Computed values

crystal  space group  functional  result
tetragonal Sn2ZnCdSb4  I-4  r²SCAN+rVV10  mean on site force constant (Cd) 86 N/m; mean on site force constant (Zn) 86 N/m; mean on site force constant (Sn) 136 N/m; mean on site force constant (Sb) 128 N/m
hexagonal Bi2Sr3Ba3N2  P63/mmc  r²SCAN+rVV10  mean on site force constant (Ba) 71 N/m; mean on site force constant (Sr) 64 N/m; mean on site force constant (Bi) 47 N/m; mean on site force constant (N) 84 N/m
monoclinic Zn2Ca2P3  C2/m  r2SCAN  mean on site force constant (Ca) 80 N/m; mean on site force constant (Zn) 88 N/m; mean on site force constant (P) 129 N/m
sodalite-type Na4Ga3Ge3O12BH4  -  r2SCAN  mean on site force constant (Na) 54 N/m; mean on site force constant (Ga) 393 N/m; mean on site force constant (Ge) 611 N/m; mean on site force constant (H) 138 N/m; mean on site force constant (B) 510 N/m; mean on site force constant (O) 279 N/m
hexagonal ordered W0.5Mo0.5S2  P-6m2  r²SCAN+rVV10  mean on site force constant (W) 447 N/m; mean on site force constant (Mo) 423 N/m; mean on site force constant (S) 219 N/m
triclinic Au2BaSiSe3S  P1  r²SCAN+rVV10  mean on site force constant (Ba) 45 N/m; mean on site force constant (Au) 106 N/m; mean on site force constant (Si) 247 N/m; mean on site force constant (Se) 136 N/m; mean on site force constant (S) 146 N/m
rhombohedral ScCuTe2  R3m  r²SCAN+rVV10  mean on site force constant (Cu) 72 N/m; mean on site force constant (Sc) 96 N/m; mean on site force constant (Te) 109 N/m
orthorhombic AlZn2O2N  Cmc21  r2SCAN  mean on site force constant (Zn) 167 N/m; mean on site force constant (Al) 384 N/m; mean on site force constant (O) 216 N/m; mean on site force constant (N) 339 N/m
trigonal PbBAsO5  P31  r2SCAN  mean on site force constant (Pb) 77 N/m; mean on site force constant (B) 454 N/m; mean on site force constant (As) 781 N/m; mean on site force constant (O) 301 N/m
monoclinic PdGeTeS2  C2/m  r²SCAN+rVV10  mean on site force constant (Pd) 167 N/m; mean on site force constant (Ge) 221 N/m; mean on site force constant (Te) 148 N/m; mean on site force constant (S) 143 N/m
InGaF4  C2/c  r2SCAN  mean on site force constant (In) 36 N/m; mean on site force constant (Ga) 342 N/m; mean on site force constant (F) 117 N/m
DyNi4Cd  F-43m  r2SCAN  mean on site force constant (Dy) 150 N/m; mean on site force constant (Ni) 127 N/m; mean on site force constant (Cd) 101 N/m
monoclinic ScCu2O4  C2/c  r2SCAN  mean on site force constant (Cu) 333 N/m; mean on site force constant (Sc) 170 N/m; mean on site force constant (O) 214 N/m
Sr2AgF6  Cmce  r2SCAN  mean on site force constant (Ag) 226 N/m; mean on site force constant (Sr) 132 N/m; mean on site force constant (F) 83 N/m
monoclinic In2BiLaTe4  P2/m  r²SCAN+rVV10  mean on site force constant (La) 90 N/m; mean on site force constant (Bi) 44 N/m; mean on site force constant (In) 26 N/m; mean on site force constant (Te) 55 N/m
Co2TiGa  Fm-3m  r2SCAN  mean on site force constant (Co) 159 N/m; mean on site force constant (Ti) 198 N/m; mean on site force constant (Ga) 165 N/m